At the HSE06 ΔSCF on r2SCAN geometries level, a silicon–vacancy defect pair (Si_Ga–V_P) in GaP (gallium(III) phosphide) (charge 0, atom: P with 1 Si at 2.32 Å and 3 Ga at 2.36 to 2.38 Å, 2.3 Å from the defect) (remark: such values missed their lab check, which had only other elements; one k-point can split like atoms by about 0.3 eV) shows a core-level P 2p binding-energy shift (relative to the perfect crystal) of 0.06 eV.